Computed values

formula & space group & case & functional & remark & result & measured \\
\hline
ZrNb3 & Cmmm & (010) slab, t_film = 9.6 Å & RPBE & doubtful & density of states N(E) averaged over approximately E_F ± 0.2 eV 1.433 states/eV per atom & - \\
PtNiSi2 & Pmn21 & (100) surface, 3.5 Å film & GGA-PBE & - & density of states N(E) averaged over approximately E_F ± 0.2 eV 0.634 states/eV per atom & - \\
AuCu2Sn3 & C2/m & (110) slab, t_film = 4.1 Å & GGA-PBEsol & - & theoretical energy band gap 0.00 eV & - \\
AgAlSSe & Cc & (010) slab, t_film = 4.1 Å & GGA-PBEsol & - & IP 6.13 eV & - \\
Ag3Cd & P6_3/mmc & (0001) slab, t_film = 9.6 Å & RPBE & doubtful: it includes the strain energy of another functional's geometry & surface formation energy 0.46 J/m^2 & - \\
Pd3Cu & I4/mmm & - & GGA-PBEsol & doubtful & density of states N(E) averaged over approximately E_F ± 0.4 eV 1.047 states/eV per atom & - \\
Ge5Si & I-4m2 & - & PBE0@PBE & - & theoretical energy band gap 1.24 eV & - \\
SnSi3Ge4 & P-4m2 & - & GFN1-xTB (tight binding) & - & theoretical widest DOS gap near the Fermi level E_F 0.280 eV; theoretical energy gap between occupied and unoccupied states 0.280 eV & - \\
Sr2Pb2ZrSnTi2O12 & I4mm & - & PBEsol+U & doubtful & electron effective mass 0.79 m_0 & - \\
MnPdAs & P31m & neutral antisite Pd on the As sublattice (PdAs) (next to 6 Mn and 3 Pd), 27-atom supercell & SCAN & - & density of states N(E) averaged over approximately E_F ± 0.4 eV 0.417 states/eV per atom; spin polarisation in the vicinity of the Fermi level -8.45 %; total magnetic moment per cell 36.64 μB; highest spin moment of any atom 4.188 μB & - \\
C54-TiSi2 & - & neutral vacant Ti site (VTi), 36-atom cell, Si-rich growth conditions & GGA-PBE & - & E_f 2.21 eV & - \\
MgTiO3 & C2/m & neutral vacant O site (VO) (3-fold site), supercell size: 30 atoms, reference: pure elements & MACE-MPA-0 (machine-learned potential) & - & E_f 5.37 eV & - \\
Ga4As3N & P-43m & - & r²SCAN & - & excess enthalpy over a mechanical mixture of F-43m GaN and F-43m GaAs 220.3 meV per atom & - \\
In2PBr & Pmn2_1 & 2D sheet, N = 2 layers & HSE06@PBE & doubtful: the k-points may have missed a band edge, or a crossing of bands & theoretical lowest direct bandgap 1.696 eV & - \\
beta-WSi2 & - & - & HSE & - & theoretical widest DOS gap near the Fermi level E_F 0.450 eV; theoretical energy gap between occupied and unoccupied states 0.450 eV & WSi2 (hexagonal, P6222): band gap 0.4 eV (film, resistivity vs temperature) \\
Ti3CN2 & P-3m1 & - & GGA-PBEsol & - & density of states N(E) averaged over approximately E_F ± 0.4 eV 0.353 states/eV per atom & - \\
Co2PtSi6 & P-3m1 & (10-10) slab, t_film = 6.6 Å & r²SCAN & - & work function 4.98 eV & - \\
Zr2SnPbH6 & Amm2 & - & PET-MAD-S 1.6 (machine-learned potential) & - & highest Γ-point phonon frequency of the simulation cell 1517 cm⁻¹ & - \\
WMoCuAl5 & P4/mmm & neutral antisite Al on the Cu sublattice (AlCu), supercell size: 32 atoms, reference: pure elements & GGA-PBEsol & - & E_f -0.37 eV & - \\
BaNCSCl & P2_1/m & (010) slab, t_film = 7.0 Å & PBEsol+D3 & - & IP 5.44 eV & - \\
NbWC & P3m1 & (11-20) slab, t_film = 6.2 Å & GGA-PBEsol & - & surface formation energy 3.66 J/m^2 & - \\
TiIrO4 & Cmmm & - & PET-OMAD-S (machine-learned potential) & - & mean atomic volume 10.5 Å3/atom & - \\
Pb3S2Se & P-3m1 & (10-10) slab, t_film = 7.3 Å & HSE03 & - & theoretical lowest direct bandgap 1.448 eV & - \\
Ta2NbN3 & Imm2 & (010) surface, 13.5 Å film & PW91 & - & density of states N(E) averaged over approximately E_F ± 0.2 eV 0.370 states/eV per atom & - \\
CsCuCl2Br & Cmcm & (100) slab, t_film = 14.5 Å & GGA-PBEsol & - & work function 5.48 eV & - \\
CdHg4Te5 & R3m & - & Stillinger-Weber (force field) & - & lowest Γ-point phonon frequency excluding acoustic modes (imaginary reported as negative) 22.50 cm⁻¹ & - \\
Al2AsSb & R3m & (11-20) surface, 8.5 Å film & LAK & doubtful: it includes the strain energy of another functional's geometry & surface formation energy 0.68 J/m^2 & - \\
LaB6 & Pm-3m & La-site Zr (ZrLa), 1-in-4 replacement & r²SCAN & - & density of states N(E) averaged over approximately E_F ± 0.4 eV 0.131 states/eV per atom & - \\
SnSi4GeC6 & Cm & - & r²SCAN & - & ΔH_f 0.01 eV/atom & - \\
ZrO2 & P42/nmc & Cl substituting for O, 1 in 16 & GGA-PBEsol & - & total magnetic moment per cell 0.999 μB; highest spin moment of any atom 0.321 μB & - \\
TiSi & Cmmm & (010) slab, t_film = 6.1 Å & GGA-PBE & - & work function 3.64 eV & - \\
Pb5S3SeTe & R3m & (11-20) slab, t_film = 4.3 Å & GGA-PBEsol & - & IP 4.78 eV & - \\